* monoclinic InAl₃AsSb₃ in Cm, at 2 GPa: HSE06 wavenumber of the lowest-lying optical phonon at the Brillouin zone centre (negative if imaginary) 40.29 cm-1